Sc3WO7 in No. 20 was studied in r2SCAN+U, where its density of states effective mass for electrons equals 1.4 m₀, its CB effective density of states at 300 K equals 4.1e+19 per cm³, its energy separation to the next conduction band of the same spin equals 0.35 eV, its hole effective mass equals 5.9 m₀, its hole DOS effective mass equals 4.3 m₀ and its VB effective density of states at 300 K equals 2.2e+20 per cm³. PbTh(AsO4)2 in No. 12 was studied in DFT-r2SCAN, where its density of states effective mass for electrons equals 1.2 m₀, its CB effective density of states at 300 K equals 3.3e+19 per cm³, its energy of the next conduction band above the lowest one equals 0.58 eV, its hole effective mass equals 2.4 m₀, its hole DOS effective mass equals 4.0 m₀ and its VB effective density of states at 300 K equals 2e+20 per cm³. C10H9Cl2NO3 in No. 2 was studied in r2SCAN+rVV10, where its density of states effective mass for electrons equals 4.9 m₀, its CB effective density of states at 300 K equals 2.8e+20 per cm³, its energy of the next conduction band above the lowest one equals 0.01 eV, its hole effective mass equals 12 m₀, its hole DOS effective mass equals 13 m₀ and its VB effective density of states at 300 K equals 1.2e+21 per cm³. Within r2SCAN+rVV10, C7H10CuF6NS2 in No. 15 is found to have a density of states effective mass for electrons of 9.9 m₀, a CB effective density of states at 300 K of 7.9e+20 per cm³, an energy of the next conduction band above the lowest one of 0.00 eV, a hole effective mass of 15 m₀, a hole DOS effective mass of 15 m₀ and a VB effective density of states at 300 K of 1.5e+21 per cm³. Within DFT-r2SCAN, KTb(CO3)2 in No. 15 is found to have a density of states effective mass for electrons of 1.4 m₀, a CB effective density of states at 300 K of 4e+19 per cm³, an energy of the next conduction band above the lowest one of 0.27 eV, a hole effective mass of 3.5 m₀, a hole DOS effective mass of 4.7 m₀ and a VB effective density of states at 300 K of 2.5e+20 per cm³. Within DFT-r2SCAN, BaZnBe2O4 in P-62c is found to have a density of states effective mass for electrons of 0.60 m₀, a CB effective density of states at 300 K of 1.2e+19 per cm³, an energy of the next conduction band above the lowest one of 0.25 eV, a hole effective mass of 1.5 m₀, a hole DOS effective mass of 2.3 m₀ and a VB effective density of states at 300 K of 8.7e+19 per cm³. SrGeIrO6 in No. 163 was studied in DFT-r2SCAN, where its density of states effective mass for electrons equals 2.5 m₀, its CB effective density of states at 300 K equals 1e+20 per cm³, its energy separation to the next conduction band of the same spin equals 0.00 eV, its hole effective mass equals 4.5 m₀, its hole DOS effective mass equals 5.2 m₀ and its VB effective density of states at 300 K equals 3e+20 per cm³. Within DFT-r2SCAN, γ-MgAgSb is found to have a density of states effective mass for electrons of 1.3 m₀, a CB effective density of states at 300 K of 3.8e+19 per cm³, an energy of the next conduction band above the lowest one of 0.43 eV, a hole effective mass of 0.28 m₀, a hole DOS effective mass of 1.1 m₀ and a VB effective density of states at 300 K of 2.9e+19 per cm³. Within r2SCAN+U+rVV10, Ca2MnBr6 in No. 162 is found to have a density of states effective mass for electrons of 6.8 m₀, a CB effective density of states at 300 K of 4.4e+20 per cm³, an energy separation to the next conduction band of the same spin of 0.03 eV, a hole effective mass of 22 m₀, a hole DOS effective mass of 19 m₀ and a VB effective density of states at 300 K of 2.1e+21 per cm³. Tb3AcS6 in No. 11 was studied in r2SCAN+rVV10, where its density of states effective mass for electrons equals 0.70 m₀, its CB effective density of states at 300 K equals 1.5e+19 per cm³, its energy of the next conduction band above the lowest one equals 0.73 eV, its hole effective mass equals 0.69 m₀, its hole DOS effective mass equals 0.83 m₀ and its VB effective density of states at 300 K equals 1.9e+19 per cm³. Within DFT-r2SCAN, LiAgIn2S4 in No. 121 is found to have a density of states effective mass for electrons of 0.23 m₀, a CB effective density of states at 300 K of 2.7e+18 per cm³, an energy of the next conduction band above the lowest one of 1.78 eV, a hole effective mass of 1.1 m₀, a hole DOS effective mass of 3.5 m₀ and a VB effective density of states at 300 K of 1.6e+20 per cm³. Within DFT-r2SCAN, La2BiF11 in Ibam is found to have a density of states effective mass for electrons of 1.2 m₀, a CB effective density of states at 300 K of 3.3e+19 per cm³, an energy of the next conduction band above the lowest one of 0.10 eV, a hole effective mass of 13 m₀, a hole DOS effective mass of 22 m₀ and a VB effective density of states at 300 K of 2.5e+21 per cm³.